Computed values

Formula  Case  Functional  Remark  Result
InGaZnO4 (amorphous)  hydroxyl's O at interstitial H (charge +1)  LAK with a full core hole on r2SCAN geometries  such values missed their lab check; a learned potential made the glass; some sites aren't minima in HSE06; some sites include a lasting rearrangement of the glass  O K-edge XAS centroid (528–548 eV, 1 eV broadening, calibrated to the measured ZnO peak), averaged over the 4 sites bonded to 1 In and 1 Zn 539.29 eV; O K-edge XAS centroid (528–548 eV, 1 eV broadening, calibrated to the measured ZnO peak), averaged over the 11 sites bonded to 1 In and 2 Zn 539.47 eV; ΔE_onset at the O K absorption edge (same atom, with defect minus without), mean over 61 sites 1.96 eV; defect-induced shift of the O K-edge XAS onset for the same atom (lowest of 61 sites) 1.20 eV; change in onset energy of an atom's O K-edge absorption on introducing the defect, highest of 61 sites 2.87 eV; spread (1 s.d.) of the X-ray absorption onset shift at the oxygen K edge among 61 sites 0.36 eV
amorphous multicomponent oxide with In, Ga and Zn cations in a mole ratio of 5:1:6  hydroxyl's O at interstitial H (charge +1)  LAK with a full core hole on r2SCAN geometries  such values missed their lab check; a learned potential made the glass; some sites include a lasting rearrangement of the glass  mean O K-edge centroid energy for 16 sites (528–548 eV window, 1 eV broadening, calibrated against the experimental ZnO peak) 539.21 eV; O K-edge NEXAFS centroid position over 528–548 eV, lowest among 16 sites, after broadening by 1 eV and aligning to the peak measured for ZnO 538.77 eV; normalized first moment of the O K-edge XAS over 528–548 eV (1 eV broadening, energy axis aligned to the experimental ZnO peak, highest of 16 sites) 539.50 eV; dispersion (1 s.d.) of oxygen K-edge X-ray absorption centroids across 16 sites 0.22 eV; O K-edge XAS centroid (528–548 eV, 1 eV broadening, calibrated to the measured ZnO peak), averaged over the 8 sites bonded to 2 In and 1 Zn 539.14 eV; O K-edge XAS centroid (528–548 eV, 1 eV broadening, calibrated to the measured ZnO peak), averaged over the 5 sites bonded to 1 In and 2 Zn 539.31 eV